Task: estimate the r2SCAN result for Ba₄Mg₃ (R3̄m).
Answer: mean atomic volume 47.6 Å3/atom

Q: What does r2SCAN give for V₂FePt₆ (P6̄2m)?
A: The mean atomic volume is 14.6 Å3/atom.

Q: What does r2SCAN give for Ca₃InN₃ (Cmcm)?
A: The mean atomic volume is 17.1 Å3/atom.

Task: estimate the r²SCAN+U result for TlBe₂VF₈ (R3̄).
Answer: mean atomic volume 13.5 Å3/atom

Task: estimate the r²SCAN+rVV10 result for Tl₂PtBrCl₃ (Amm2).
Answer: mean atomic volume 30.3 Å3/atom

Task: estimate the r2SCAN result for NpNi (Fd3̄m).
Answer: mean atomic volume 15.0 Å3/atom

Q: What does r2SCAN give for TmMo2O7F (P2/c)?
A: The mean atomic volume is 14.1 Å3/atom.

Task: estimate the r2SCAN result for BiWO₄F (C2/m).
Answer: mean atomic volume 17.9 Å3/atom

Q: What does r2SCAN give for Sc2ZnAl (Fm-3m)?
A: The mean atomic volume is 18.9 Å3/atom.

Task: estimate the r2SCAN result for La₃MgAg (Cmcm).
Answer: mean atomic volume 31.4 Å3/atom

Task: estimate the r²SCAN+U result for Cs₂Mn₃ScF₁₂ (R3̄m).
Answer: mean atomic volume 17.1 Å3/atom

Task: estimate the r2SCAN result for CaPdGe (Imm2).
Answer: mean atomic volume 19.9 Å3/atom

Q: What does r2SCAN give for Ti₃VRh₁₂ (P4/mmm)?
A: The mean atomic volume is 13.8 Å3/atom.

Task: estimate the r2SCAN result for Au3Sn3Sb (P21/m).
Answer: mean atomic volume 25.4 Å3/atom

Q: What does r2SCAN give for Ca₈Zn₂Ga (C2/m)?
A: The mean atomic volume is 31.7 Å3/atom.

Task: estimate the r2SCAN result for LaSc₂Fe₉ (R3̄m).
Answer: mean atomic volume 15.0 Å3/atom